Simulation summary

gold (space group Fm3̄m), bound vacancy–fluorine pair, F at a site neighboring 12 Au; r2SCAN+rVV10 on rescaled r2SCAN geometries (remark: not checked against measurements; it has a very soft mode at the vacancy, so its vibrations are rough); energy released when the vacancy captures an interstitial F atom (positive if exothermic, with r²SCAN zero-point correction): 1.60 eV